Computed values

RPBE + transition-state theory with r²SCAN vibrations gives the Al vacancy on Al-terminated D023 Al3Zr(001) (ideal cut, lowest-energy termination) (remark: the same calculation in r2SCAN missed its lab check on pure metals' adatoms; this ideal face wouldn't be stable in equilibrium) a log10 of the defect's own diffusion coefficient in cm²/s at 300 °C of -5.7, a log10 of the surface mass-transport diffusivity δD in cm³/s at 100 °C (stoichiometric crystal) of -19.8, a log10 of the surface mass-transport diffusivity δD in cm³/s at 300 °C (stoichiometric crystal) of -16.5 and a log10 of the surface mass-transport diffusivity δD in cm³/s at 400 °C (stoichiometric crystal) of -15.6.
PBEsol + transition-state theory with r²SCAN vibrations gives Cu–vacancy pair on the Al sublattice in CuAl (C2/m) (cell with β = 125°) (remark: the same calculation in r2SCAN missed its lab check on diffusion in compounds; its lowest form is Cu vacancy plus 2 × Cu on Al's site; a lower path may exist; the path runs obliquely to this direction) a log10 of the defect's own diffusion coefficient in cm²/s at 300 °C (along c) of -15.4.
RPBE + transition-state theory with r²SCAN vibrations gives paired Pt and Si vacancies in diplatinum silicide (Pt2Si) (I4/mmm) (remark: the same calculation in r2SCAN missed its lab check on diffusion in compounds; a lower path may exist) a log10 of the defect's own diffusion coefficient in cm²/s at 300 °C (along c) of -12.9.
PBEsol + transition-state theory with r²SCAN vibrations gives interstitial Si in CaSi (Cmcm) (remark: the same calculation in r2SCAN missed its lab check on diffusion in compounds; a lower path may exist) a log10 of the defect's own diffusion coefficient in cm²/s at 300 °C (along a) of -6.4.
RPBE + transition-state theory with r²SCAN vibrations gives Ru_ad on Al/Ru-terminated Ru2Al3(110) (Os2Al3 prototype) (ideal cut) (remark: the same calculation in r2SCAN missed its lab check on pure metals' adatoms; its lowest form is Ru on Al's site plus Al adatom; uses lower magnetic states in which it wasn't relaxed; this ideal face wouldn't be stable in equilibrium) a log10 of the defect's own diffusion coefficient in cm²/s at 300 °C (across [-110]) of -12.1, a log10 of the surface mass-transport diffusivity δD in cm³/s at 100 °C (across [-110], stoichiometric crystal) of -44.9, a log10 of the surface mass-transport diffusivity δD in cm³/s at 300 °C (across [-110], stoichiometric crystal) of -32.6 and a log10 of the surface mass-transport diffusivity δD in cm³/s at 400 °C (across [-110], stoichiometric crystal) of -29.2.
RPBE + transition-state theory with r²SCAN vibrations predicts that the La adatom on La-terminated C15 Al2La(331) (ideal cut, lowest-energy termination) (remark: the same calculation in r2SCAN missed its lab check on pure metals' adatoms; its lowest form is La on Al's site plus Al adatom; uses lower magnetic states in which it wasn't relaxed; this ideal face wouldn't be stable in equilibrium) has a log10 of the defect's own diffusion coefficient in cm²/s at 300 °C (along [-110]) of -9.4.
RPBE + transition-state theory with r²SCAN vibrations gives Al on Ti's site paired with one Ti vacancy in Al2Ti (Cmmm) (with the a axis shorter than b) (remark: the same calculation in r2SCAN missed its lab check on diffusion in compounds; uses lower magnetic states in which it wasn't relaxed) a log10 of the defect's own diffusion coefficient in cm²/s at 300 °C (along c) of -25.3.
PBEsol + transition-state theory with r²SCAN vibrations predicts that the rhodium monovacancy on the mixed rhodium–silicon termination of MnP-type RhSi(010) (ideal cut) (remark: the same calculation in r2SCAN missed its lab check on pure metals' adatoms) has a log10 of the defect's own diffusion coefficient in cm²/s at 300 °C (along [100]) of -9.7, a log10 of the surface mass-transport diffusivity δD in cm³/s at 100 °C (along [100], stoichiometric crystal) of -33.3, a log10 of the surface mass-transport diffusivity δD in cm³/s at 300 °C (along [100], stoichiometric crystal) of -24.4 and a log10 of the surface mass-transport diffusivity δD in cm³/s at 400 °C (along [100], stoichiometric crystal) of -21.9.
PBEsol + transition-state theory with r²SCAN vibrations gives a Lu vacancy defect (v_{Lu}) in lutetium monosilicide (LuSi) (Cmcm) (remark: the same calculation in r2SCAN missed its lab check on diffusion in compounds) a log10 of the defect's own diffusion coefficient in cm²/s at 300 °C (along b) of -26.1.
RPBE + transition-state theory with r²SCAN vibrations gives the Ni self-interstitial (Ni_{i}) in nickel disilicide (NiSi2) (Fm-3m) (remark: the same calculation in r2SCAN missed its lab check on diffusion in compounds; an unusually small prefactor, for which the harmonic approximation is untested) a log10 of the defect's own diffusion coefficient in cm²/s at 300 °C of -14.9.
PBEsol + transition-state theory with r²SCAN vibrations predicts that a Mo vacancy defect (v_{Mo}) in Al8Mo3 (C2/m) (cell with β = 101°) (remark: the same calculation in r2SCAN missed its lab check on diffusion in compounds; a lower path may exist) has a log10 of the defect's own diffusion coefficient in cm²/s at 300 °C (along c) of -35.7.
RPBE + transition-state theory with r²SCAN vibrations predicts that interstitial Zr in ZrAl (Cmcm) (remark: the same calculation in r2SCAN missed its lab check on diffusion in compounds; its lowest form is Zr on Al's site plus Al interstitial) has a log10 of the defect's own diffusion coefficient in cm²/s at 300 °C (along b) of -12.9.
RPBE + transition-state theory with r²SCAN vibrations gives Al–vacancy pair on the Ni sublattice in nickel monoaluminide (NiAl) (Pm-3m) (remark: the same calculation in r2SCAN missed its lab check on diffusion in compounds) a log10 of the defect's own diffusion coefficient in cm²/s at 300 °C of -20.4.
PBEsol + transition-state theory with r²SCAN vibrations gives a vacant Si site on the Si-terminated (211) facet of Ta2Si (structure type CuAl2) (top atoms shifted to the lowest form found in the cut's own cell) (remark: the same calculation in r2SCAN missed its lab check on pure metals' adatoms; this form of the face wouldn't be stable in equilibrium) a log10 of the defect's own diffusion coefficient in cm²/s at 300 °C (across [-111]) of -23.4, a log10 of the surface mass-transport diffusivity δD in cm³/s at 100 °C (across [-111], stoichiometric crystal) of -46.5, a log10 of the surface mass-transport diffusivity δD in cm³/s at 300 °C (across [-111], stoichiometric crystal) of -33.4 and a log10 of the surface mass-transport diffusivity δD in cm³/s at 400 °C (across [-111], stoichiometric crystal) of -29.8.
PBEsol + transition-state theory with r²SCAN vibrations predicts that the Os monovacancy on the Al termination of CsCl-type OsAl(111) (ideal cut, lowest-energy termination) (remark: the same calculation in r2SCAN missed its lab check on pure metals' adatoms; may depend on the cell's size; this ideal face wouldn't be stable in equilibrium) has a log10 of the defect's own diffusion coefficient in cm²/s at 300 °C of -23.8.
r²SCAN + transition-state theory with r²SCAN vibrations gives paired Mo and Si vacancies in pentamolybdenum trisilicide (Mo5Si3) (I4/mcm) (remark: this method missed its lab check on diffusion in compounds; a lower path may exist) a log10 of the defect's own diffusion coefficient in cm²/s at 300 °C (along c) of -18.9.